DFT results

low-density a-InGaZnO4 model with ρ = 5.53 g·cm⁻³, Zn atom (neighbours O at 1.92, 1.99, 2.02 and 2.09 Å; nearest metal Ga at 2.84 Å), quenched structure 3, no defects by HSE06 ΔSCF on r2SCAN geometries (remark: not checked against measurements; a learned potential made the glass) -> Zn 2p core-level binding energy shift relative to the Zn average in the defect-free film 0.04 eV